Computed values

When hexagonal Al1 N3 Sc4 [P6_3/mmc, No. 194] is calculated with DFT-r2SCAN, the net spin moment is 0.00 Bohr magnetons per atom.
We ran DFT-r2SCAN on monoclinic Al1 Se3 Y1 [Pm, No. 6] and found that its heat of formation is -1.59 eV atom⁻¹.
We ran r2SCAN+rVV10 on V_Ag^{×} in orthorhombic Ag1 As1 Se1 [Pnma, No. 62] (at the Ag-rich extreme) and found that its ΔEf is 0.13 eV.
We ran DFT-r2SCAN on the (0 1 0) surface plane of orthorhombic B2 C6 Ca1 [Fmm2, No. 42] and found that its surface energy is 0.99 J/m2.
When the (1 1 -3) surface plane of monoclinic Ir2 Sn1 Tb2 [C2/c, No. 15] is calculated with DFT-r2SCAN, the work function φ is 3.75 eV.
When orthorhombic Cs2 Te3 [Cmc2_1, No. 36] is calculated with DFT-HSE06, the volume per atom is 47.5 Å³ per atom.
When the (01-12) surface plane of rhombohedral Ba1 Li2 Mg2 Si2 [R-3m, No. 166] is calculated with r2SCAN+rVV10, the surface energy is 0.81 J/m2.
When hexagonal N1 Re2 [P6_3/mmc, No. 194] is calculated with DFT (LDA), the heat of formation is -0.24 eV atom⁻¹. Measurements on N1 Re2 (phase not stated) find a formation enthalpy of 1 kcal/mol (298 K).
When tetragonal Cu2 Rh1 Zn5 [I4/mmm, No. 139] is calculated with r2SCAN+rVV10, the elastic shear modulus is 57 GPa and the Young's modulus of elasticity is 151 GPa.
When the (0001) surface plane of trigonal Au2 Mg3 Zn1 [P-3m1, No. 164] is calculated with DFT-r2SCAN (remark: perhaps lowered by a distortion), the surface energy is 0.88 J/m2.
We ran HSEsol on triclinic Ga8 Hg1 O48 Se16 Sr3 [P1, No. 1] and found that its calculated VBM–CBM gap is 3.97 eV.
We ran DFT-HSE06 on hexagonal Ba1 N2 Th1 [P6_3/mmc, No. 194] and found that its calculated direct gap Eg^dir is 1.50 eV and its calculated energy gap including spin-orbit interaction is 1.17 eV.
When orthorhombic CuGeO3 is calculated with r2SCAN+U+rVV10, the elastic shear modulus is 35 GPa and the Young's modulus of elasticity is 89 GPa.
When H_i in orthorhombic Mg2 O3 Zn1 [Cmc2_1, No. 36] is calculated with the study of a defect (r2SCAN, against HSE06's band edges), the formation energy of the defect with the Fermi level at mid-gap, under growth conditions that favour it is 0.66 eV.
When Ba2Ga3Ge [P-6m2] is calculated with r2SCAN+rVV10, the ρ is 5.53 g cm⁻³, the E_hull (compound itself excluded from the hull) is 32 meV per atom, the E_coh per atom is 3.55 eV atom⁻¹ and the density of states at the Fermi level is 0.53 per eV per atom.
When the (1 1 0) surface plane of beta-MgAgSb [P4/nmm, No. 129] is calculated with DFT-r2SCAN, the work function φ is 4.23 eV.